[HSE06-D3(BJ) on r²SCAN+rVV10 geometries] a bilayer of PtSSe (S-Pt-Se from the bottom) on SnS2 in AbC AbC stacking, sites lettered from the bottom, anions in capitals, strained to a common lattice (remark: not checked against measurements): electrostatic potential step (vacuum above minus below) = 628.6 mV